DFT results

Compound, Space group, Functional, Result
Cs2Rb5O2Br3, I4/mmm, r2SCAN+rVV10, quadrupole coupling size (O) 0.095 MHz; highest NQR line (O) 0.028 MHz
TaNbPd2B2, Amm2, r2SCAN meta-GGA, quadrupole coupling size (Nb) 17.4 MHz; highest NQR line (Nb) 2.83 MHz
LaCo3Zn2, P6/mmm, r2SCAN meta-GGA, quadrupole coupling size (Co) 20.3 MHz; highest NQR line (Co) 4.31 MHz; field gradient Vzz (Zn) -9.39 ×10²¹ V/m²; field gradient's asymmetry (Zn) 0.00; quadrupole coupling size (Zn) 27.7 MHz; highest NQR line (Zn) 8.31 MHz
Hf(SO4)2·4H2O, Fddd, r2SCAN+rVV10, quadrupole coupling size (S) 2.75 MHz; highest NQR line (S) 1.41 MHz
SrCaAu2As2, P-3m1, r2SCAN meta-GGA, quadrupole coupling size (Ca) 0.106 MHz; highest NQR line (Ca) 0.023 MHz; field gradient Vzz (As) -15.8 ×10²¹ V/m²; field gradient's asymmetry (As) 0.00; quadrupole coupling size (As) 119 MHz; highest NQR line (As) 59.6 MHz
CaCu2ZnGa, Imm2, r2SCAN meta-GGA, quadrupole coupling size (Zn) 3.35 MHz; highest NQR line (Zn) 0.983 MHz; field gradient Vzz (Ga) -0.73 ×10²¹ V/m²; field gradient's asymmetry (Ga) 0.46; quadrupole coupling size (Ga) 3.03 MHz; highest NQR line (Ga) 1.57 MHz
La2Pd3ZnP4, P-4m2, r2SCAN meta-GGA, quadrupole coupling size (Zn) 1.96 MHz; highest NQR line (Zn) 0.589 MHz
CaIr3Ge2, P6/mmm, r2SCAN meta-GGA, quadrupole coupling size (Ge) 40.0 MHz; highest NQR line (Ge) 6.66 MHz
SrPt(SO4)2, C2/m, r2SCAN meta-GGA, quadrupole coupling size (S) 5.25 MHz; highest NQR line (S) 2.74 MHz
Na3NiMn3S8, R-3m, r2SCAN meta-GGA, quadrupole coupling size (Ni) 12.7 MHz; highest NQR line (Ni) 6.42 MHz; field gradient Vzz (Mn) 1.48 ×10²¹ V/m²; field gradient's asymmetry (Mn) 0.46; quadrupole coupling size (Mn) 11.8 MHz; highest NQR line (Mn) 3.41 MHz
NiRuSn4, I4/mcm, r2SCAN meta-GGA, quadrupole coupling size (Ru) 31.4 MHz; highest NQR line (Ru) 9.43 MHz; field gradient Vzz (Sn) -9.22 ×10²¹ V/m²; field gradient's asymmetry (Sn) 0.76
PdAu6In, Amm2, r2SCAN meta-GGA, quadrupole coupling size (In) 75.0 MHz; highest NQR line (In) 12.4 MHz